bare GaN(10-10), Ta atom (bonded to 5 Cl, and to 2 N of the surface) of intact adsorbed TaCl5, coverage 1.01 per nm² / PBEsol ΔSCF on r²SCAN+rVV10 geometries (remark: not checked against measurements; partly dissociated, with a bond stretched by over 18%; less sure, as electrons probably drifted into a level that the hole pulls down; less sure for a transition metal in a compound) / core-level Ta 4f7/2 binding-energy shift (relative to Ta bonded to 5 Cl in gaseous TaCl5) -2.39 eV
structurally distorted (100)-oriented cubic TaN with a bare surface, surface Ta atom (bonded to 5 N, and to C of the adsorbate; 0.6 Å below the adsorbate-free surface's top heavy atom; one of 3 alike) beside intact adsorbed hexafluorobutadiene, 0.65 nm⁻² coverage / PBEsol ΔSCF on r²SCAN+rVV10 geometries (remark: its lab check passed, but had no case like this; the thin slab distorts; the surface is metastable, as it has a lower form; the slab is probably too thin, so it may be 0.4 eV off; at best metastable, as a reacted form is lower) / core-level Ta 4f7/2 binding-energy shift (relative to the substrate's own line) -0.34 eV
am-HfO$_2$ with a surface OH concentration of 6.7 per nm², Ta atom (in C12H29N3Ta; bonded to 3 N, and to 2 O of the surface) of the adsorbed product of the step O-H* + Ta(NtBu)(NEt2)3 → O-Ta(NtBu)(NEt2)2* + HNEt2, 0.84 nm⁻² coverage / HSE06 ΔSCF on r²SCAN+rVV10 geometries (remark: not checked against measurements; one small patch, and a learned potential made the glass; the product may have lower forms; less sure for a transition metal in a compound) / core-level Ta 4f7/2 binding-energy shift (relative to Ta bonded to 4 N in gaseous Ta(NtBu)(NEt2)3) -0.25 eV